At the PBEsol ΔSCF on r²SCAN+rVV10 geometries level, an N atom (bonded to 2 C, and to Si of the surface) of intact adsorbed pyridine on α-cristobalite-type SiO₂(101) with a surface fluorine concentration of 4.9 × 10¹⁸ atoms m⁻² (coverage 0.61 per nm²) (remark: not checked against measurements) shows a core-level N 1s binding-energy shift (relative to N bonded to 2 C in gaseous pyridine) of 1.71 eV.
According to PBEsol ΔSCF on r²SCAN+rVV10 geometries, an N atom (bonded to 2 C and Al; accepting an H bond from N; one of 3 alike) of intact adsorbed Al(NMe2)3 on β-Si₃N₄ (0001) facet functionalized with NH₂ at 6.0/nm² and NH at 6.0/nm² (coverage 0.67 per nm²) (remark: not checked against measurements) has a ΔEB(N 1s) relative to N bonded to 2 C and Al in Al(NMe2)3(g) of -2.21 eV.
At the PBEsol ΔSCF on r²SCAN+rVV10 geometries level, an N atom (bonded to 2 C and Si, and to Al of the surface; one of 2 alike) of intact adsorbed SiMe2(NMe2)2 on clean α-Al₂O₃(0001) slab (coverage 0.73 per nm²) (remark: not checked against measurements; at best metastable, as a reacted form is lower) shows a N 1s CLS (ref.: N bonded to 2 C and 1 Si in BDMADMS gas) of 1.59 eV.
At the RPBE ΔSCF on r²SCAN+rVV10 geometries level, an N atom (bonded to 2 H and C, and to Ru of the surface) of intact adsorbed BuNH2 on adsorbate-free Ru(0001) (coverage 0.99 per nm²) (remark: not checked against measurements) shows a core-level N 1s binding-energy shift (relative to N bonded to 2 H and C in gaseous BuNH2, after adding the adsorbate-free surface's work function) of -0.12 eV.
At the HSE06 ΔSCF on r²SCAN+rVV10 geometries level, an N atom (bonded to 2 C and Zr; accepting an H bond from O) of intact adsorbed Zr(NMe2)4 on amorphous HfO₂ with 6.7 OH groups/nm² (coverage 0.84 per nm²) (remark: not checked against measurements; one small patch, and a learned potential made the glass; at best metastable, as a reacted form is lower; a bond of the surface opens) shows a nitrogen 1s binding energy minus that of nitrogen bonded to 2 carbon atoms and one zirconium atom in gaseous Zr(NMe2)4 of -0.19 eV.
At the r²SCAN ΔSCF on r²SCAN+rVV10 geometries level, an N atom (bonded to 2 C and Ta; one of 3 alike) of intact adsorbed Ta(NMe2)5 on InGaZnO₄ (amorphous, bare surface) (coverage 0.86 per nm²) (remark: not checked against measurements; one small patch, and a learned potential made the glass; partly dissociated, with a bond stretched by over 18%; at best metastable, as a reacted form is lower; a bond of the surface opens) shows a core-level N 1s binding-energy shift (relative to N bonded to 2 C and Ta in gaseous Ta(NMe2)5, 1.45, 1.45 and 2.04 Å from its heavy neighbours) of 0.68 eV, an initial-state part of the N 1s shift (relative to N bonded to 2 C and Ta in gaseous Ta(NMe2)5, 1.45, 1.45 and 2.04 Å from its heavy neighbours) of 1.59 eV and a final-state (screening) part of the N 1s shift (relative to N bonded to 2 C and Ta in gaseous Ta(NMe2)5, 1.45, 1.45 and 2.04 Å from its heavy neighbours) of -0.91 eV.
According to PBEsol ΔSCF on r²SCAN+rVV10 geometries, an N atom (bonded to 2 C, and to Mo of the surface) of intact adsorbed pyridine on adsorbate-free Mo(110) (coverage 0.89 per nm²) (remark: not checked against measurements) has a core-level N 1s binding-energy shift (relative to N bonded to 2 C in gaseous pyridine, after adding the adsorbate-free surface's work function) of -1.76 eV.
At the r²SCAN ΔSCF on r²SCAN+rVV10 geometries level, an N atom (in C4H12NSi; bonded to 2 C and Si, and to Ga of the surface) of reacted SiMe3(NMe2) (split into C4H12NSi (on Ga and N) and CH3 (on Ga)) on clean (101̄0)-oriented GaN surface (coverage 1.01 per nm²) (remark: not checked against measurements; other products may be lower) shows a N 1s core-level shift (CLS) from the N site with 2 C and one Si as nearest neighbors in an isolated DMATMS molecule of 1.11 eV, an initial-state contribution to ΔEB(N 1s), referenced to the N site with one Si and 2 C neighbors in (CH3)3SiN(CH3)2(g) of 2.83 eV and a N 1s final-state shift relative to N bonded to 2 C and Si in gas-phase DMATMS of -1.72 eV.
At the HSE06 ΔSCF on r²SCAN geometries level, an O–H defect pair (O_N–Hᵢ) in sinoite (N₂OSi₂) (charge 0, atom: N with 3 Si at 1.70 to 1.71 Å, 4.1 Å from the defect) (remark: such values missed their lab check) shows a ΔEB(N 1s) relative to the perfect crystal of -0.19 eV.
According to HSE06 ΔSCF on r²SCAN geometries, Ga on Al's site next to a vacancy of N in wurtzite AlN [P63mc] (charge -1, atom: N with 3 Al at 1.86 to 1.87 Å and 1 Ga at 2.04 Å, 2.0 Å from the defect) (remark: such values missed their lab check) has a ΔEB(N 1s) relative to the perfect crystal of -0.85 eV.
According to PBEsol ΔSCF on r²SCAN+rVV10 geometries, an N atom (bonded to 2 C and Hf) of intact adsorbed Hf(NMe2)4 on adsorbate-free W(110) (coverage 0.88 per nm²) (remark: not checked against measurements; at best metastable, as a reacted form is lower; the hole is probably overscreened in this small cell; a charge-transfer final state, so the main line may lie higher) has a N 1s XPS chemical shift vs. N bonded to 2 C and Hf in tetrakis(dimethylamido)hafnium vapor with the work function of the adsorbate-free surface added of 0.15 eV.
At the HSE06 ΔSCF on r²SCAN geometries level, a N–vacancy defect pair (N_O–Va_O) in c-In₂O₃ (charge +1, atom: N with 4 In at 2.10 to 2.23 Å, part of the defect) (remark: such values missed their lab check) shows a N 1s core-level binding energy shift relative to substitutional N on the O site in charge state -1 of 1.38 eV.